Task: estimate the r2SCAN+rVV10 with HSE06 band edges result for antimony replacing zinc (Sb_Zn) in zinc telluride in F-43m, No. 216 (best-case growth conditions for incorporation, μ_Sb = 0 eV and μ_Zn = -0.85 eV with the elemental standard states as zero) (remark: not checked against measurements).
Answer: formation energy with Fermi level at valence band top (charge +2) 0.67 eV, formation energy with Fermi level at valence band top (charge +1) 0.76 eV, formation energy with Fermi level at valence band top (charge 0) 2.07 eV, formation energy with Fermi level at valence band top (charge -1) 3.76 eV, formation energy with Fermi level at valence band top (charge -2) 5.97 eV and formation energy with Fermi level in mid gap 1.93 eV

Q: What does r2SCAN+rVV10 with HSE06 band edges give for an interstitial phosphorus atom (P_i) in AsGeSe in Pnna, No. 52 (dopant-favourable growth limit, μ_P − μ_P(elemental) = 0 eV) (remark: a lower state may be missing; not checked against measurements)?
A: The formation energy with Fermi level at valence band top (charge +1) is 1.17 eV, the formation energy with Fermi level at valence band top (charge 0) is 1.86 eV, the formation energy with Fermi level at valence band top (charge -1) is 2.89 eV, the formation energy with Fermi level at valence band top (charge -3) is 7.56 eV and the formation energy with Fermi level in mid gap is 1.76 eV.

Q: What does r2SCAN+rVV10 with HSE06 band edges give for an interstitial molybdenum atom (Mo_i) in AsIn4P3 in P-43m, No. 215 (chemically ordered alloy, growth conditions giving the lowest formation energy, Δμ(Mo) = -0.74 eV with respect to elemental Mo) (remark: a lower state may be missing; not checked against measurements)?
A: The formation energy with Fermi level at valence band top (charge +2) is 3.12 eV, the formation energy with Fermi level at valence band top (charge +1) is 3.87 eV, the formation energy with Fermi level at valence band top (charge 0) is 4.84 eV, the formation energy with Fermi level at valence band top (charge -1) is 6.71 eV and the formation energy with Fermi level in mid gap is 4.26 eV.

Task: estimate the r2SCAN with HSE06 band edges + a polaron self-interaction correction result for gadolinium replacing hafnium (Gd_Hf) in monoclinic hafnia in P21/c, No. 14 (best-case growth conditions for incorporation, μ_Gd = -7.92 eV and μ_Hf = -9.21 eV with the elemental standard states as zero) (remark: the guest's 4f shell is frozen; not checked against measurements).
Answer: formation energy with Fermi level at valence band top (charge 0) 2.14 eV

Task: estimate the r2SCAN with HSE06 band edges + a hydrogenic model with r2SCAN's band mass result for phosphorus replacing gallium (P_Ga) in indium gallium zinc oxide in R3m, No. 160 (best-case growth conditions for incorporation, μ_P = -1.35 eV and μ_Ga = -0.8 eV with the elemental standard states as zero) (remark: not checked against measurements).
Answer: formation energy with Fermi level at valence band top (charge +1) -0.18 eV and formation energy with Fermi level at valence band top (charge 0) 2.82 eV

Q: What does r2SCAN+rVV10 with HSE06 band edges give for Mn on B's site in h-BN in P63/mmc (in the growth that favours it most, with chemical potentials relative to the elements of -0.42 eV for Mn and -1.77 eV for B) (remark: not converged with the cell's size; not checked against measurements)?
A: The formation energy with Fermi level at valence band top (charge +1) is 1.63 eV, the formation energy with Fermi level at valence band top (charge 0) is 3.83 eV, the formation energy with Fermi level at valence band top (charge -1) is 7.38 eV, the formation energy with Fermi level at valence band top (charge -2) is 12.76 eV and the formation energy with Fermi level in mid gap is 3.83 eV.

Task: estimate the r2SCAN with HSE06 band edges result for Cd on Al's site in InAl7N8 in Cm (an ordered alloy, on the 2a site with 4 N neighbours at a mean 1.91 Å, with chemical potentials relative to the elements of 0 eV for Cd and -3.06 eV for Al) (remark: not converged with the cell's size; not checked against measurements).
Answer: formation energy with Fermi level at valence band top (charge 0) 2.80 eV, formation energy with Fermi level at valence band top (charge -1) 3.92 eV and formation energy with Fermi level in mid gap 1.66 eV

Task: estimate the r2SCAN with HSE06 band edges result for interstitial Cr in wurtzite InN in P63mc (with chemical potentials relative to the elements of -1.55 eV for Cr) (remark: an unsure finite-size correction; a lower state may be missing; not checked against measurements).
Answer: formation energy with Fermi level at valence band top (charge +4) 0.58 eV, formation energy with Fermi level at valence band top (charge +3) 0.52 eV and formation energy with Fermi level in mid gap 1.53 eV

Q: What does r2SCAN with HSE06 band edges give for interstitial N in YAG (Y3Al5O12) in Ia-3d (in the growth that favours it most, with chemical potentials relative to the elements of -1.03 eV for N) (remark: a lower state may be missing; not checked against measurements)?
A: The formation energy with Fermi level at valence band top (charge +2) is 2.12 eV, the formation energy with Fermi level at valence band top (charge 0) is 6.30 eV, the formation energy with Fermi level at valence band top (charge -1) is 9.71 eV, the formation energy with Fermi level at valence band top (charge -3) is 19.00 eV and the formation energy with Fermi level in mid gap is 6.30 eV.

Task: estimate the r2SCAN with HSE06 band edges result for an interstitial molybdenum atom (Mo_i) in rutile tin dioxide (dopant-favourable growth limit, μ_Mo − μ_Mo(elemental) = -0.73 eV) (remark: a lower state may be missing; an unsure finite-size correction; the guest may have taken a host atom's site; not checked against measurements).
Answer: formation energy with Fermi level at valence band top (charge +6) -6.66 eV, formation energy with Fermi level at valence band top (charge +5) -6.14 eV and formation energy with Fermi level at valence band top (charge +4) -4.79 eV

Task: estimate the r2SCAN with HSE06 band edges result for carbon replacing aluminum (C_Al) in wurtzite aluminum nitride in P63mc, No. 186 (best-case growth conditions for incorporation, μ_C = 0 eV and μ_Al = -2.23 eV with the elemental standard states as zero) (remark: not checked against measurements).
Answer: formation energy with Fermi level at valence band top (charge +1) 2.04 eV, formation energy with Fermi level at valence band top (charge 0) 5.91 eV, formation energy with Fermi level at valence band top (charge -1) 10.02 eV and formation energy with Fermi level in mid gap 4.84 eV

Q: What does HSE give for an interstitial arsenic atom (As_i) in zinc-blende indium phosphide (using elemental reference phases for the atomic chemical potentials) (remark: a lower state may be missing; not checked against measurements)?
A: The formation energy with Fermi level at valence band top (charge +3) is 1.96 eV.

Q: What does r2SCAN with HSE06 band edges give for interstitial Si in C in Fd-3m (in the growth that favours it most, with chemical potentials relative to the elements of -0.7 eV for Si) (remark: a lower state may be missing; not checked against measurements)?
A: The formation energy with Fermi level at valence band top (charge +1) is 15.46 eV and the formation energy with Fermi level at valence band top (charge -1) is 19.82 eV.

Task: estimate the r2SCAN with HSE06 band edges result for tungsten replacing silicon (W_Si) in 3C-silicon carbide (best-case growth conditions for incorporation, μ_W = -0.34 eV and μ_Si = -0.59 eV with the elemental standard states as zero) (remark: not checked against measurements).
Answer: formation energy with Fermi level at valence band top (charge +2) 1.12 eV, formation energy with Fermi level at valence band top (charge +1) 2.40 eV, formation energy with Fermi level at valence band top (charge 0) 4.28 eV and formation energy with Fermi level in mid gap 3.35 eV

Q: What does r2SCAN with HSE06 band edges give for an interstitial chlorine atom (Cl_i) in sellaite (magnesium fluoride) (dopant-favourable growth limit, μ_Cl − μ_Cl(elemental) = -1.2 eV) (remark: a lower state may be missing; the guest may have taken a host atom's site; an unsure finite-size correction; not checked against measurements)?
A: The formation energy with Fermi level at valence band top (charge +3) is 1.07 eV and the formation energy with Fermi level at valence band top (charge +2) is 1.33 eV.

Q: What does r2SCAN with HSE06 band edges give for Cu on Ti's site in tetragonal BaTiO3 in P4mm (in the growth that favours it most, with chemical potentials relative to the elements of -0.47 eV for Cu and -8.88 eV for Ti) (remark: the perfect host is probably unstable at 0 K; not checked against measurements)?
A: The formation energy with Fermi level at valence band top (charge -1) is 2.43 eV, the formation energy with Fermi level at valence band top (charge -2) is 3.62 eV, the formation energy with Fermi level at valence band top (charge -3) is 6.22 eV and the formation energy with Fermi level in mid gap is 0.31 eV.

Q: What does r2SCAN with HSE06 band edges give for ruthenium replacing titanium (Ru_Ti) in rutile (titanium dioxide) (best-case growth conditions for incorporation, μ_Ru = 0 eV and μ_Ti = -6.37 eV with the elemental standard states as zero) (remark: not checked against measurements)?
A: The formation energy with Fermi level at valence band top (charge +4) is -3.33 eV, the formation energy with Fermi level at valence band top (charge +3) is -2.90 eV, the formation energy with Fermi level at valence band top (charge +2) is -2.17 eV, the formation energy with Fermi level at valence band top (charge +1) is -1.40 eV, the formation energy with Fermi level at valence band top (charge 0) is 0.34 eV and the formation energy with Fermi level at valence band top (charge -1) is 2.49 eV.

Q: What does r2SCAN with HSE06 band edges give for an interstitial tungsten atom (W_i) in zinc-blende gallium arsenide (dopant-favourable growth limit, μ_W − μ_W(elemental) = 0 eV) (remark: a lower state may be missing; an unsure finite-size correction; not checked against measurements)?
A: The formation energy with Fermi level at valence band top (charge +4) is 4.74 eV and the formation energy with Fermi level at valence band top (charge +3) is 3.96 eV.

Task: estimate the r2SCAN with HSE06 band edges result for Sn on Zr's site in ZrSiO4 in I41/amd (in the growth that favours it most, with chemical potentials relative to the elements of -3.41 eV for Sn and -9.29 eV for Zr) (remark: not checked against measurements).
Answer: formation energy with Fermi level at valence band top (charge 0) 0.84 eV, formation energy with Fermi level at valence band top (charge -1) 5.95 eV, formation energy with Fermi level at valence band top (charge -2) 10.94 eV and formation energy with Fermi level in mid gap 0.84 eV

Task: estimate the HSE result for chromium replacing tellurium (Cr_Te) in paratellurite (tellurium dioxide) (using elemental reference phases for the atomic chemical potentials) (remark: a hybrid suits this metal reservoir poorly; not checked against measurements).
Answer: formation energy with Fermi level at valence band top (charge -2) 2.68 eV

Q: What does r2SCAN+rVV10 with HSE06 band edges + a hydrogenic model with r2SCAN's band mass give for phosphorus replacing selenium (P_Se) in orthorhombic germanium selenide (best-case growth conditions for incorporation, μ_P = -0.06 eV and μ_Se = -0.45 eV with the elemental standard states as zero) (remark: not checked against measurements)?
A: The formation energy with Fermi level at valence band top (charge 0) is 1.09 eV.

Task: estimate the r2SCAN with HSE06 band edges + a hydrogenic model with r2SCAN's band mass result for yttrium replacing zinc (Y_Zn) in zinc-blende ZnSe (best-case growth conditions for incorporation, μ_Y = -2.95 eV and μ_Zn = 0 eV with the elemental standard states as zero) (remark: not checked against measurements).
Answer: formation energy with Fermi level at valence band top (charge 0) 2.28 eV

Task: estimate the HSE result for an interstitial arsenic atom (As_i) in ferroelectric lithium tantalate (using elemental reference phases for the atomic chemical potentials) (remark: a lower state may be missing; the guest may have taken a host atom's site; not checked against measurements).
Answer: formation energy with Fermi level at valence band top (charge +3) -6.90 eV

Q: What does r2SCAN with HSE06 band edges give for zinc replacing indium (Zn_In) in bixbyite indium(III) oxide (24d site, 6 oxygen neighbours, average distance 2.19 Å, growth conditions that minimize the formation energy, with zinc at -2.18 eV and indium at -2.98 eV relative to the pure elements) (remark: not checked against measurements)?
A: The formation energy with Fermi level at valence band top (charge +2) is 0.52 eV, the formation energy with Fermi level at valence band top (charge +1) is 1.10 eV, the formation energy with Fermi level at valence band top (charge 0) is 1.98 eV, the formation energy with Fermi level at valence band top (charge -1) is 3.26 eV and the formation energy with Fermi level in mid gap is 1.95 eV.